We ran r²SCAN+rVV10 on the reaction Si-H* + Zr(NEtMe)4 → Si-Zr(NEtMe)3* + HNEtMe (ligand exchange on a hydrogen-ended surface) on Si(100)-(2×1):H (one H per dimer atom) (1.18 nm² cell) and found that its zero-point correction to the adsorption energy before reaction is 0.00 eV and its zero-point correction to the reaction energy (from the separated reactants to the separated products) is 0.12 eV.